Calculated properties

Crystal, Space group, System, Theory, Electric quadrupole splitting at the gold nucleus [mm/s]
Ni4PdAu, F-43m, 197Au Mössbauer spectrum, r²SCAN, 0.00